First-principles data

Task: estimate the r²SCAN result for rhombohedral AgInSTe (R3m).
Answer: heat of formation -0.33 eV atom⁻¹

Task: estimate the r²SCAN result for monoclinic Fe5Si (C2/m) (FM state).
Answer: volume per atom 11.5 Å³/atom

Task: estimate the PET-OMat-S (machine-learned potential) result for orthorhombic RhNi3Ag2 (Amm2).
Answer: lowest ω_opt(Γ) (< 0 if imaginary) 91.08 cm-1

Task: estimate the vdW-DF-C09 result for cubic Cu3AsSe4 (P-43m) (-3% strain applied along the [001] axis).
Answer: volume per atom 21.6 Å³/atom